- rhombohedral MgZnTeSe (R3m): r2SCAN+rVV10 hole effective mass m_h* in the (001) plane 0.40 m_0, m_h* (∥ c) 5.4 m_0